Simulation summary

[r2SCAN+rVV10] bare MgO(100) surface, W atom (bonded to 4 N, and to O of the surface) of intact adsorbed W(NtBu)2(NMe2)2, coverage 0.57 per nm²: min. W-N bond distance = 1.77 Å, longest W–N bond length = 2.13 Å, adsorbate–surface W–O bond length = 2.12 Å, z − z(top heavy atom of the adsorbate-free surface) = 2.6 Å
[HSE06 ΔSCF on r2SCAN+rVV10 geometries] hydroxyl-covered monoclinic HfO2(001) with a bridging OH density of 7.6 × 10¹⁴ cm⁻², Hf atom (bonded to 3 N and 2 C, and to 2 O of the surface) of intact adsorbed HfCp(NMe2)3, coverage 0.95 per nm² (remark: its lab check passed, but had no case like this; partly dissociated, with a bond stretched by over 18%; at best metastable, as a reacted form is lower; less sure for a transition metal in a compound): ΔE_B(Hf 4f7/2) relative to the substrate line = -0.67 eV
[RPBE] In at the coincidence interface of Mo(110) with Ti-terminated TiN(111), one solute atom per 0.98 nm², matched at 14:13 surface cells, rotated by 0.8°, TiN strained by 0.2% and -2.7% (remark: not checked against measurements; an idealized interface, with no sites tried inside the TiN): E_seg,min (from a bulk Mo substitutional site, negative if bound) = -0.58 eV
[HSE06 (relaxed in HSE06) + transition-state theory with r2SCAN prefactors] oxygen vacancy in amorphous indium–zinc oxide (In:Zn atomic ratio 1:2), 156-atom sample no. 1 (remark: a learned potential made the glass; not checked against measurements): log10 of the defect diffusivity in cm²/s, charge +2, 100 °C = -19.0, log10 of the defect diffusivity in cm²/s, charge +2, 200 °C = -15.2, log10 of the defect diffusivity in cm²/s, charge +2, 300 °C = -12.8, log10 of the defect diffusivity in cm²/s, charge +2, 400 °C = -11.2
[RPBE at r2SCAN's lattice] HfZrO4 (Pc), C on O's site next to Sr on Hf's site, polar orthorhombic phase, Hf and Zr in alternate (001) planes, charge 0, at a 3-fold site of O, C1 symmetry, local vibrational mode: the only one (remark: its lab check passed, but had no case like this; the structure may be metastable in r2SCAN): vibrational frequency in the harmonic approximation = 926 cm^-1
[transition-state theory with Eckart tunneling on ωB97M-V//ωB97X-D3(BJ)] gas-phase abstraction Rh(C2H4)2(acac) + F → Rh(CH3C(O)CHC(CH2)O)(C2H4)2 + HF, acac: acetylacetonate (remark: not checked against measurements; in ωB97M-V at 300 °C it's limited by collisions, so only an upper bound; overstated, as the saddle lies below the reactants): decadic logarithm of the fraction of reactive collisions in the infinite-pressure limit at 100 °C = 0.0, decadic logarithm of the fraction of reactive collisions in the infinite-pressure limit at 200 °C = 0.0, decadic logarithm of the fraction of reactive collisions in the infinite-pressure limit at 300 °C = 0.0, decadic logarithm of the fraction of reactive collisions in the infinite-pressure limit at 400 °C = 0.0
[r2SCAN on HSE06 geometries] C (Fd-3m), Be_C-S_C, charge -1, spin 1/2, about Cs symmetry, nucleus: C with 4 C at 1.53 to 1.56 Å, 2.48 Å from the atom with the most spin, mean of 2 alike (remark: in a test radical the isotropic part was over 25% off the all-electron value): ¹³C isotropic hyperfine parameter a_iso = 45.4 MHz, b(¹³C) (where A∥ = a + 2b) = 0.68 MHz
[PBE0-D3(BJ)/SMD//B3LYP-D4] transformation of CH3C(O)OOH plus Si(NH2)3(SiH3) into CH3COOH plus Si(NH2)3(OSiH3) under aqueous conditions, undissociated molecules at 1 mol/L in pure water, no explicit solvent (remark: checked against only a few measurements): Δ_rG(25 °C) = -520.9 kJ mol⁻¹
[PBEsol on r2SCAN geometries] V2AlC (P6_3/mmc), Ni_V center (remark: not checked against measurements): heat of solution of nickel (references: bulk Ni and bulk V) = 1.78 eV
[ωB97X-D3(BJ)] the gas-phase oxidative addition Ru(acac)2(CO) + HI → RuH(acac)2I(CO), acac: acetylacetonate (remark: a species has a lower, rearranged form): d(I–H) of the broken bond in the product = 3.78 Å, Mayer bond index for the cleaved I-H bond in the product = 0.00, interatomic distance R(Ru-I) of the newly created bond in the product = 2.66 Å, BO_Mayer(Ru–I) of the new bond in the product = 0.94, interatomic distance R(Ru-H) of the newly created bond in the product = 1.60 Å, BO_Mayer(Ru–H) of the new bond in the product = 0.66
[PBE0-D3(BJ)/SMD//B3LYP-D4 with no outer waters] aqueous conversion of [Cr(C6H4O2)2(H2O)2]⁻ (octahedral, quartet, ligand bound by 4 phenolic O) to [Cr(C6H4O2)(C6H5O2)(OH)(H2O)2]⁻ (octahedral, quartet, ligand bound by 3 phenolic O, protonated at phenolic O), balanced by liquid water; ligand, in any protonation state: catecholate (remark: not checked against measurements): Gibbs energy change under standard-state conditions at 25 °C = 33.4 kJ mol⁻¹
[RPBE + harmonic transition-state theory on rescaled r2SCAN geometries and vibrations] MoN (Pnma), Cl migration by the interstitial mechanism, at rest Cl takes a site of N and pushes that atom out, in the slowest direction, along [001] (remark: not checked against measurements; the small cell strains the interstitial, raising its energy; the small cell strains the saddle, raising its energy; an unconverged hop may be higher; a lower path may have been missed; most of the impurity would be trapped at vacancies, so a measured diffusivity would be lower): common logarithm of the diffusion constant in m² s⁻¹ at 100 °C = -70.1, common logarithm of the diffusion constant in m² s⁻¹ at 400 °C = -41.6, common logarithm of the diffusion constant in m² s⁻¹ at 800 °C = -28.5, activation energy for diffusion from the Arrhenius slope at 400 °C = 4.72 eV, log10 D_0 (D_0 in m²/s, T = 400 °C) = -6.3
[TASK] interstitial H near the interface of pseudomorphic Al0.5Ga0.5N on GaN(0001), 2.4 Å into the Al0.5Ga0.5N from interface 1, the Ga face, (0001), of GaN against Al0.5Ga0.5N, bonded to 1 N at charge +1, bonded to 1 Al + 2 Ga at charge -1 (remark: one site in one model; shallow levels aren't counted): lowest-energy charge state with the Fermi level at the GaN valence band edge = 1 e, stable defect charge state at E_F = E_C of GaN = -1 e
[r2SCAN+rVV10] α-cristobalite SiO2(101) with a surface NH2 density of 4.9 nm⁻², etch step (*O)3Si(OH) + H2O(g) + H2O(g) → (*O)2Si(OH)2 + *OH + H2O(g) (H2O breaking the Si-O back bond, with a second H2O as the proton's relay), 1.63 nm² cell (remark: the surface is metastable, as it has a lower form): slab valence band maximum (VBM) including surface states, relative to vacuum, before reaction = -6.13 eV, lowest unoccupied level of the slab relative to the vacuum level before reaction = -0.61 eV, difference in outward supercell dipole between the transition state and the starting surface (TS minus surface) = 0.17 e Å
[HSE06] H interstitial at Si3N4/polar Al0.25Ga0.75N interfaces, 2.0 Å into the amorphous Si3N4 from interface 2, the N face, (000-1), of Al0.25Ga0.75N against Si3N4, bonded to 1 N at charge +1, bonded to 1 N at charge -1 (remark: one site in one model; includes a wider rearrangement of the stack; the defect moves or rebonds away from this site; the H stays a proton, with its electrons on the stack's own atoms; not converged with the cell's size; this method missed its lab check; includes rebonding): offset ΔQ of the potential energy minima in the configuration coordinate diagram, +1/-1 = 10.9 amu^½ Å
[HSE06] 4H-SiC (P63mc), Cd on Si's site, 4H polytype, charge +1, spin 3/2, on the hexagonal site of Si, about C3v symmetry, nucleus: C with 4 Si at 1.88 to 1.89 Å, 2.88 Å from the atom with the most spin, mean of 6 alike: smallest-magnitude principal value of the ¹³C hyperfine tensor = 1.34 MHz, ¹³C hyperfine tensor eigenvalue with the second-largest absolute value = 1.48 MHz, largest-magnitude principal component of the carbon-13 HFC tensor = 8.01 MHz, core-polarization contribution to the ¹³C isotropic hyperfine coupling constant = -2.45 MHz